DFT results

[transition-state theory on optB88-vdW//r2SCAN+rVV10] bare Cu(111), H2 adsorbed on a full inhibitor layer of butanoic acid (bound by nPrCOOH → C4H7O2* + ½ H2; 6.1 per nm²), 1.48 nm² cell, gas at 10 Pa (remark: r2SCAN+rVV10 missed its lab check on layers' densities and losses): common logarithm of the fraction of sites occupied by the intact molecule at equilibrium at 250 °C, disregarding reactions = -11.0
[transition-state theory on optB88-vdW//r2SCAN+rVV10] pristine (100) surface of TiN, RuO4 adsorbed on a full inhibitor layer of 1-octanethiol (bound by OctSH → C8H17S* + ½ H2; 5.6 per nm²), less one molecule per cell,, 1.78 nm² cell, gas at 10 Pa (remark: not checked against measurements; the reference layer relaxed to a lower form; with estimated vibrations): common logarithm of the fraction of sites occupied by the intact molecule at equilibrium at 250 °C, disregarding reactions = 0.0
[transition-state theory on optB88-vdW//r2SCAN+rVV10] bare W(110), tricarbonyl(cycloheptatriene)molybdenum adsorbed on a full inhibitor layer of 3-hexyne (bound by hexyne → C6H9* + ½ H2; 3.4 per nm²), less one molecule per cell,, 1.48 nm² cell, gas at 10 Pa (remark: not checked against measurements; it binds more strongly between the inhibitors; with estimated vibrations): common logarithm of the fraction of sites occupied by the intact molecule at equilibrium at 250 °C, disregarding reactions = -6.8
[transition-state theory on r2SCAN+rVV10] (0001) surface of ruthenium with all fcc hollow sites occupied by hydrogen atoms, tricarbonyl(2,3-dimethylbutadiene)ruthenium adsorbed, 1.01 nm² cell, gas at 10 Pa (remark: not checked against measurements; another reaction may be faster): common logarithm of the fraction of sites occupied by the intact molecule at equilibrium at 250 °C, disregarding reactions = -7.6
[transition-state theory on rev-vdW-DF2//r2SCAN+rVV10] bare Mo(110) surface, MoCl5 adsorbed on a full inhibitor layer of benzoic acid (bound by PhCOOH → C7H5O2* + ½ H2; 2.0 per nm²), less one molecule per cell,, 1.54 nm² cell, gas at 10 Pa (remark: not checked against measurements; the adsorbed precursor has a lower state, perhaps behind a barrier; with estimated vibrations): common logarithm of the fraction of sites occupied by the intact molecule at equilibrium at 400 °C, disregarding reactions = 0.0
[transition-state theory on r2SCAN+rVV10] O-WF5*-bearing amorphous HfO2 surface with 6.7 OH per nm², made by O-H* + WF6 → O-WF5* + HF, H2 adsorbed, 1.19 nm² cell, gas at 10 Pa (remark: not checked against measurements; one patch of a glass that a learned potential made; the precursor's own reaction is doubtful): common logarithm of the fraction of sites occupied by the intact molecule at equilibrium at 250 °C, disregarding reactions = -7.9
[transition-state theory on r2SCAN+rVV10] amorphous MoO3 with 4.1 OH per nm² (a model of molybdenum's native oxide), tetrakis(dimethylamido)hafnium adsorbed on a full inhibitor layer of butylphosphonic acid (bound by BuPO3H2 + OH* → PC4H10O3* + H2O; 3.4 per nm²), 1.46 nm² cell, gas at 10 Pa (remark: not checked against measurements; its electronic state is in doubt; one patch of a glass that a learned potential made; with estimated vibrations): common logarithm of the fraction of sites occupied by the intact molecule at equilibrium at 250 °C, disregarding reactions = -4.5
[transition-state theory on optB88-vdW//r2SCAN+rVV10] α-cristobalite SiO2(101) with 4.9 single silanols per nm², (1-ethyl-1,4-cyclohexadiene)(ethylbenzene)ruthenium adsorbed, 1.63 nm² cell, gas at 10 Pa (remark: not checked against measurements): common logarithm of the fraction of sites occupied by the intact molecule at equilibrium at 250 °C, disregarding reactions = -4.7
[transition-state theory on HSE06-D3(BJ)//r2SCAN+rVV10] amorphous Al2O3 with 7.2 OH per 100 Å² of surface, MoO2Cl2 adsorbed on a full inhibitor layer of (dimethylamino)dimethyl(3,3,3-trifluoropropyl)silane (bound by SiMe2(C2H4CF3)(NMe2) + H* → SiC5H10F3* + C2H7N; 1.8 per nm²), 1.11 nm² cell, gas at 10 Pa (remark: not checked against measurements; one patch of a glass that a learned potential made; the slab has a lower form; with estimated vibrations): common logarithm of the fraction of sites occupied by the intact molecule at equilibrium at 400 °C, disregarding reactions = -9.6
[transition-state theory on optB88-vdW//r2SCAN+rVV10] bare C54 TiSi2(001) surface, (1-ethyl-1,4-cyclohexadiene)(ethylbenzene)ruthenium adsorbed, 1.57 nm² cell, gas at 10 Pa (remark: not checked against measurements; the adsorbed molecule has a nearly broken bond; the slab has a lower form): common logarithm of the fraction of sites occupied by the intact molecule at equilibrium at 250 °C, disregarding reactions = 0.0
[transition-state theory on rev-vdW-DF2//r2SCAN+rVV10] a-Si3N4 with 4.3 NH2/nm² and 4.3 NH/nm², tricarbonyl(trimethylenemethane)ruthenium adsorbed on a full inhibitor layer of pinacolborane (bound by HBpin + H* → BC6H12O2* + H2; 1.7 per nm²), 1.16 nm² cell, gas at 10 Pa (remark: not checked against measurements; one patch of a glass that a learned potential made; the slab has a lower form; with estimated vibrations): common logarithm of the fraction of sites occupied by the intact molecule at equilibrium at 250 °C, disregarding reactions = -9.9
[transition-state theory on r2SCAN+rVV10] Cu2O(100) (5.6 bridging OH/nm², a model of copper's native oxide) after O-H* + WF6 → O-WF5* + HF, with its product in place, H2 adsorbed, 1.43 nm² cell, gas at 10 Pa (remark: not checked against measurements): common logarithm of the fraction of sites occupied by the intact molecule at equilibrium at 250 °C, disregarding reactions = -7.7